* SiC (silicon carbide) [P6₃mc], Sc_Si at a single Shockley stacking fault (1SSF) of type (3,1) on (0001), 4H polytype, Zhdanov numbers counted towards the Si face, charge -1, relative to its cubic site in the bulk on the polar fault's lower-energy side: PBEsol on rescaled r²SCAN geometries (VASP) (remark: not checked against measurements; uncertain by about 0.005 eV from the potential step across the fault) site energy at 0.9 Å from the fault center toward the anion face (cubic stacking) 0.189 eV, E_seg (hexagonal stacking, 1.6 Å from the fault midplane toward the cation face) 0.133 eV, E_seg (hexagonal stacking, 4.1 Å from the fault midplane toward the cation face) -0.041 eV
* GaAs (gallium arsenide) [F-43m], arsenic on a gallium site at an antiphase domain boundary lying on (110), after sliding sideways from the ideal structure, charge 0, relative to its site in the bulk: HSE06 on r²SCAN geometries (VASP) (remark: not checked against measurements; the reference site may not be converged) E_seg (0.9 Å from the fault midplane, coordinated by 1 Ga + 3 As) -0.415 eV, segregation energy at a site with 4 arsenic neighbours, 3.0 Å from the fault centre -0.178 eV